Computed values

We ran HSE06 on the H_i defect in alpha-gallium nitride and found that its distance between H and its nearest neighbor N in the +1 charge state is 1.01 angstrom and its distance between H and its nearest neighbor Ga in the -1 charge state is 1.84 angstrom.